First-principles data

## monoclinic NbIn [P21/m]
r2SCAN results
orbital-resolved DOS at EF for Nb 4d (eV⁻¹ per Nb atom): 0.51
orbital-resolved DOS at EF for In 5s (eV⁻¹ per In atom): 0.015
orbital-resolved DOS at EF for In 5p (eV⁻¹ per In atom): 0.10

## BaLu2O4 [Cmcm]
r2SCAN results
pressure derivative of the band gap: -16.5 meV/GPa
computed hydrostatic deformation potential of the gap (dE_g/dlnV): 2.19 eV
computed change in the smallest direct energy gap per unit volumetric strain: 2.25 eV
bulk modulus of elasticity: 133 GPa